We ran an optimally tuned hybrid (PBE-based, with a spin-orbit correction) on CaCuTeF (space group P4/nmm, tetragonal) and found that its calculated lowest direct band gap minus fundamental band gap from the optimally tuned hybrid is 0.11 eV.
We ran r²SCAN on LiCa$_{2}$AgP$_{2}$ (space group Pnma, orthorhombic) and found that its D$_{calc}$ is 3.54 g/cm3, its energy relative to competing phases is 30 meV per atom and its cohesive energy is 3.57 eV/atom.
We ran r2SCAN+rVV10 on In$_{3}$SbTe$_{2}$ (space group P$\bar{3}$m1, trigonal) and found that its D$_{calc}$ is 6.91 g/cm3, its energy relative to competing phases is 51 meV per atom, its cohesive energy is 2.91 eV/atom and its electronic density of states at the Fermi level N(E$_{F}$) is 0.28 per eV per atom.
When WOSCl$_{2}$ (space group Imm2, orthorhombic) is calculated with r2SCAN+rVV10, the D$_{calc}$ is 4.28 g/cm3, the energy relative to competing phases is 76 meV per atom and the cohesive energy is 4.67 eV/atom.